According to transition-state theory on HSE06-D3(BJ)//r2SCAN+rVV10, the etch step (*O)3Si(NH2) + HF(g) + HF(g) → (*O)3SiF + HF(g) + NH3(g) (HF replacing NH2, with a second HF as the proton's relay) on NH2-terminated α-cristobalite SiO2(101) at 4.9 NH2 nm⁻² (1.63 nm² cell) (remark: r2SCAN+rVV10 missed its lab check on barriers; the products lie above the transition state; the surface is metastable, as it has a lower form) has a base-10 logarithm of the first-order rate constant in s⁻¹ for reaction of the adsorbed reactant at 25 °C of -0.1, a base-10 logarithm of the first-order rate constant in s⁻¹ for reaction of the adsorbed reactant at 250 °C of 5.7 and a base-10 logarithm of the first-order rate constant in s⁻¹ for reaction of the adsorbed reactant at 600 °C of 8.8.